Calculated properties

MgCdZn2Te4 [I-42m] was studied in r2SCAN+rVV10, where its mass density equals 5.22 g/cm³, its energy relative to the most stable decomposition products equals 17 meV per atom and its cohesive energy (E_coh) equals 2.70 eV per atom.

trigonal ZrGe2O6 [P-31m, no. 162] was studied in r2SCAN+rVV10, where its V/N equals 10.4 Å³ per atom.

Within r²SCAN, orthorhombic In3AsP2(010) [Imm2, no. 44] is found to have a γ_surf of 0.65 J m-2.

Within r2SCAN+DMFT at 600 K with a fixed double counting, low-temperature Mn4Al11 is found to have a T_vis of a 10 nm metal film from DMFT of 18 %, an energy gap of the paramagnetic phase in the DMFT optical-response calculation of 0.0 eV, a ratio of DMFT to DFT optical spectral weight up to 0.5 eV of 110 %, a DMFT absorption coefficient at 5000 nm of 10.3 per μm, a DMFT reflectance at 5000 nm of 64 % and a DMFT solar absorptance of a flat surface of 48.1 %.

Within r²SCAN, monoclinic Tl2Ti4O9 [C2/m, no. 12] is found to have a mass density of 5.88 g/cm³, an energy relative to the most stable decomposition products of 1 meV per atom and a cohesive energy (E_coh) of 6.07 eV per atom.

tetragonal TiPd2Al3 [P4/mmm, no. 123] was studied in r²SCAN, where its imaginary part of the interband dielectric function averaged over 800–2500 nm equals 37.9, its average C_abs/V of a small sphere in water (λ = 700–1350 nm) equals 4.7 μm² per μm³ and its average C_abs/V of a small sphere in water (λ = 400–700 nm) equals 19.5 μm² per μm³.

Within r²SCAN, tetragonal Cu2MnAlSe4(102) [I-4, no. 82] is found to have a γ_surf of 0.49 J m-2.

The (103) surface of Mo5Mn [P4/mmm] was studied in r²SCAN, where its work function Φ equals 4.57 eV.